DFT results

Zn₂V₃O₈ (C2/m) (at 300 K) was studied in r²SCAN+U, where its median free path (heat carriers) equals 37 nm, its median speed (heat carriers) equals 3.7 km/s and its median lifetime (heat carriers) equals 8.1 ps.

Within r2SCAN, TiRhAs (F-43m) (at 300 K) is found to have a median free path (heat carriers) of 70 nm, a median speed (heat carriers) of 2.7 km/s and a median lifetime (heat carriers) of 21 ps.

Within r²SCAN+rVV10, BaMgS₂ (Pmmn) (at 600 K) is found to have a median free path (heat carriers) of 10 nm, a median speed (heat carriers) of 2.5 km/s and a median lifetime (heat carriers) of 4.0 ps.

Within r2SCAN, Li3AlF6 (Pna21) (at 300 K) is found to have a median free path (heat carriers) of 11 nm, a median speed (heat carriers) of 3.2 km/s and a median lifetime (heat carriers) of 3.3 ps.

orthorhombic SiS₂ (at 300 K) was studied in r²SCAN+rVV10, where its median free path (heat carriers) equals 29 nm, its median speed (heat carriers) equals 6.6 km/s and its median lifetime (heat carriers) equals 4.9 ps.

Sr₂BiScO₆ (P2₁/c) (at 600 K) was studied in r2SCAN, where its median free path (heat carriers) equals 25 nm, its median speed (heat carriers) equals 3.1 km/s and its median lifetime (heat carriers) equals 5.7 ps.

RbDy₂CuSe₄ (Cmcm) (at 300 K) was studied in r²SCAN+rVV10, where its median free path (heat carriers) equals 32 nm, its median speed (heat carriers) equals 1.8 km/s and its median lifetime (heat carriers) equals 16 ps.

defect chalcopyrite CdGa₂S₄ (at 300 K) was studied in r2SCAN, where its median free path (heat carriers) equals 130 nm, its median speed (heat carriers) equals 2.3 km/s and its median lifetime (heat carriers) equals 43 ps.